{"formula": "Ga2Al3BSb5As", "sg": "Cm", "xc": "DFT-HSE06", "remark": "doubtful: it includes the strain energy of another functional's geometry", "energy relative to the composition-weighted average of Ga2Al3BAs6 and Ga2Al3BSb6 in their Cm forms [meV/atom]": 13.61}